{"formula": "polar orthorhombic Hf0.25Zr0.75O2 (space group 29) with cation-site La at 6.25% and compensating O vacancies on 1.56% of the O sublattice", "case": "fully relaxed, one Zr23Hf7La2O63 SQS, uniform shift-across (SA) switching path through Pbcm, O passing through the cation planes", "xc": "r2SCAN+rVV10", "remark": "this method missed its lab check; real films switch at far lower fields", "intrinsic coercive field from the path's steepest slope (forward) [MV/cm]": 15.7, "intrinsic coercive field from the path's steepest slope (backward) [MV/cm]": 14.8}
{"formula": "otherwise clean (110)-oriented InSb surface", "case": "reaction PH3(g) + Cl* → PH2* + HCl(g) (exchange with a surface group; the molecule's H atom bonds to the surface group's Cl atom, and the rest of the molecule stays on the surface) at a surface In atom, co-adsorbed H on an adjacent Sb, slab supercell with 1.80 nm² surface area per side", "xc": "RPBE//r2SCAN+rVV10", "remark": "not checked against measurements", "adsorption energy before reaction (negative if bound) [eV]": -0.24, "reaction energy (from the separated reactants to the separated products) [eV]": 0.97, "reaction energy (from the separated reactants to the separated products, at the best site found) [eV]": 0.76, "reaction energy (from the separated reactants to the adsorbed products, before desorption) [eV]": 0.89, "desorption energy of the gaseous product [eV]": 0.08}